* tetragonal Hf1 O2 (P4$_{2}$/nmc, No. 137), (001) plane strained biaxially by +1.5%, remaining dimensions unchanged: WC theoretical band gap 4.38 eV; vs expt.: unstrained Hf1 O2 (monoclinic, P21/c): band gap 5.7 eV
* cubic Cr2 Hg1 S4 (Fd$\bar{3}$m, No. 227): r2SCAN magnetic moment 0.86 μB per atom; vs expt.: saturation moment per atom 0.78 μB (spinel, in a saturating field, metamagnetic, spiral order in zero field)
* trigonal ordered Li$_{9}$Sn$_{2.5}$Si$_{1.5}$ (P3m1, No. 156): PBEsol (remark: doubtful: it includes the strain energy of another functional's geometry) formation energy -0.33 eV per atom
* trigonal Ge1 Hf1 O8 Si2 (P3m1, No. 156): HSE06@PBE theoretical smallest direct gap 5.955 eV
* rhombohedral Mn1 P1 Te3 (R$\bar{3}$, No. 148): r2SCAN+rVV10 density of states within about 0.2 eV of the Fermi level 0.752 states/eV per atom, spin polarisation near the Fermi level -14.41 %, largest spin moment on one atom 3.441 μB
* rhombohedral Cl1 Li4 N1 (R$\bar{3}$m, No. 166): PBE volume 13.0 Å³ per atom
* orthorhombic Fe1 Mn1 Ni3 Pd3 (Amm2, No. 38): RPBE formation energy -0.13 eV per atom
* trigonal ordered ZnS$_{0.875}$Se$_{0.125}$ (P3m1, No. 156): PBEsol electron effective mass 0.16 electron masses
* GaAl6N7 (R3m), at 20 GPa: PBE+D3 volume 9.8 Å³ per atom
* rhombohedral ordered Sn$_{0.2}$Si$_{0.8}$C (R3m, No. 160), +1.5% isotropic strain within the (0001) plane: PBE volume 11.9 Å³ per atom
* tetragonal Hf1 O9 Sr3 Ti2 (P4/mmm, No. 123), under 8 GPa: r2SCAN electron effective mass 0.65 electron masses
* monoclinic ordered MoSe$_{0.75}$Te$_{1.25}$ (Pm, No. 6), -1% isotropic strain within the (001) plane: rev-vdW-DF2 volume 23.1 Å³ per atom
* monoclinic Ge1 Hg4 S6 (Cc, No. 9), +1.5% isotropic strain within the (001) plane: PBE longest distance from Ge to its first shell of neighbours 2.255 Å, strain normal to the (001) plane -1.140 %
* YN (P-6m2): r2SCAN+rVV10 energy relative to the rocksalt structure 491.6 meV/atom
* trigonal Cd1 Se1 Te5 Zn5 (P3m1, No. 156), +2.4% isotropic strain within the (11$\bar{2}$0) plane: vdW-DF theoretical band gap 0.44 eV
* cubic C1 N3 Zr4 (Pm$\bar{3}$m, No. 221): PET-OMat-S (machine-learned potential) formation energy -1.62 eV per atom
* tetragonal As1 Ba1 P1 Pd2 (P4mm, No. 99): BLYP volume 23.7 Å³ per atom
* monoclinic Mg1 O3 Si1 (C2/m, No. 12): rigid-ion Morse (force field) bulk modulus 145 GPa; vs expt.: Mg1 O3 Si1 (perovskite (GdFeO3 type), Pnma): bulk modulus 246.4 GPa (Hill average)
* monoclinic ordered CoGe$_{0.25}$Si$_{0.75}$ (Pm, No. 6): r2SCAN+rVV10 (remark: doubtful: it includes the strain energy of another functional's geometry) formation energy -0.35 eV per atom
* tetragonal ordered In$_{0.5}$Ga$_{0.5}$Se (P4/mmm, No. 123), +1.5% isotropic strain within the (001) plane: PBEsol density of states within about 0.2 eV of the Fermi level 0.404 states/eV per atom, mean in-plane stress, positive in tension 1.120 GPa
* tetragonal Cd2 Ga1 Ni3 (P4/mmm, No. 123): MACE-MPA-0 (machine-learned potential) (remark: without LO-TO splitting) highest zone-center phonon 188 cm⁻¹
* BaHf2O5 (C2/m), +2.25% uniaxial strain along [010]: MACE-MPA-0 (machine-learned potential) volume 15.4 Å³ per atom
* monoclinic Hf1 O4 W1 (P2$_{1}$, No. 4), -1.5% isotropic strain within the (001) plane: PBE energy relative to the unstrained cell 3.817 meV/atom, mean in-plane stress, positive in tension -2.384 GPa
* orthorhombic B5 C1 Mg3 (Amm2, No. 38): SevenNet-0 (machine-learned potential) formation energy -0.16 eV per atom